substitutional Sb on the Hf site in freestanding 1T-HfS₂ monolayer; rev-vdW-DF2 (remark: such values missed their lab check); (+1/0) level relative to the valence band maximum 0.09 eV; (+1/0) level's depth below the conduction band minimum 1.13 eV; Fermi-level position of the +1/0 charge-state transition, with the vacuum level as zero -6.43 eV; (0/-1) level relative to the valence band maximum 0.36 eV; (0/-1) level's depth below the conduction band minimum 0.86 eV; Fermi-level position of the 0/-1 charge-state transition, with the vacuum level as zero -6.16 eV
atomic tungsten adsorbed on suspended monolayer 2H-WSe₂ subjected to 4% equibiaxial tension; r2SCAN+rVV10 + spin-orbit coupling (remark: the adatom has sunk in, nearly as a split interstitial; the same atoms are lower as another defect; such values missed their lab check); (+1/0) level relative to the valence band maximum -0.12 eV; (+1/0) level's depth below the conduction band minimum 1.08 eV; Fermi-level position of the +1/0 charge-state transition, with the vacuum level as zero -5.38 eV
ordered GeSe₀.₇₅S₀.₂₅ in P-1, no. 2, Ga-for-Ge substitution, ordered alloy, Wyckoff position 2i with 1 S and 2 Se neighbors at an average distance of 2.53 Å; DD-RSH-CAM (remark: a charge may not be stable; this method missed its lab check); (+1/0) level relative to the valence band maximum 0.38 eV; (+1/0) level's depth below the conduction band minimum 1.03 eV; (0/-1) level relative to the valence band maximum 0.51 eV; (0/-1) level's depth below the conduction band minimum 0.90 eV
iron on the boron site in freestanding monolayer h-BN; HSE06 hybrid DFT (remark: such values missed their lab check); (+1/0) level relative to the valence band maximum -0.38 eV; Fermi-level position of the +1/0 charge-state transition, with the vacuum level as zero -6.95 eV; (0/-1) level relative to the valence band maximum 3.63 eV; Fermi-level position of the 0/-1 charge-state transition, with the vacuum level as zero -2.94 eV
zircon-type HfSiO₄, Ti-for-Hf substitution, total magnetization (μB): 1 for q = -1, 2 for q = -2; DD-r2SCAN; (-1/-2) level relative to the valence band maximum 6.94 eV; (-1/-2) level's depth below the conduction band minimum 1.64 eV
3R-MoS2 in R3m, Pt on Mo's site; DD-RSH-CAM (remark: spin-orbit coupling matters here, and is left out; less sure for a partly filled d or f shell); (0/-1) level relative to the valence band maximum 0.55 eV; (0/-1) level's depth below the conduction band minimum 0.77 eV
Cr_W in free-standing monolayer Janus 2H-WSSe; rev-vdW-DF2 (remark: such values missed their lab check); (-1/-2) level relative to the valence band maximum 2.67 eV; (-1/-2) level's depth below the conduction band minimum -0.92 eV; Fermi-level position of the -1/-2 charge-state transition, with the vacuum level as zero -2.97 eV
ordered In₀.₅Al₀.₅P in P-4m2, no. 115, C-for-Al substitution; DD-RSH-CAM (remark: a charge may not be stable; this method missed its lab check); (+1/0) level relative to the valence band maximum 1.42 eV; (+1/0) level's depth below the conduction band minimum 0.96 eV; (0/-1) level relative to the valence band maximum 1.61 eV; (0/-1) level's depth below the conduction band minimum 0.77 eV
zinc blende GaSb, complex formed by H at an interstitial site and a Ga-site vacancy, charge-state-specific ground-state geometry; HSE06 hybrid DFT (remark: not checked against measurements); (-1/-2) level relative to the valence band maximum 0.23 eV; pressure coefficient of ε(-1/-2) − E_V -1 meV/GPa; pressure coefficient of E_C − ε(-1/-2) 154 meV/GPa
4H-SiC in P6₃mc, no. 186, complex formed by a vanadium-for-Si substitution and an As-for-Si substitution, at the h site of Si and the k site of Si, spin moment 0 μB in charge state +2 and 1 μB in charge state +1; HSE06 hybrid DFT (remark: the pair isn't bound at some charges); (+2/+1) level relative to the valence band maximum 0.56 eV; (+2/+1) level's depth below the conduction band minimum 2.58 eV
an adatom of B on free-standing monolayer 2H-MoSe2; r2SCAN+rVV10 (remark: the same atoms are lower as another defect; such values missed their lab check); (0/-1) level relative to the valence band maximum 1.59 eV; (0/-1) level's depth below the conduction band minimum -0.02 eV; Fermi-level position of the 0/-1 charge-state transition, with the vacuum level as zero -3.99 eV
zinc blende GaP in F-43m, no. 216, Sr-for-Ga substitution; G0W0 from r2SCAN + r2SCAN relaxation energies (remark: not converged with the cell's size; not checked against measurements); (+1/0) level relative to the valence band maximum 0.43 eV; (0/-1) level relative to the valence band maximum 0.81 eV